optB88-vdW//rev-vdW-DF2 run on dissociation of adsorbed N2H4 to adsorbed NH2NH and H on Ru(10-15) with 1.8 preadsorbed acetylacetonate ligands per nm², 1.69 nm² cell, acac: acetylacetonate (remark: the same calculation in rev-vdW-DF2 missed its lab check on clean surfaces' barriers; any barrier to entering the layer is left out) finished: E_TS relative to the gas-phase reactant = -1.51 eV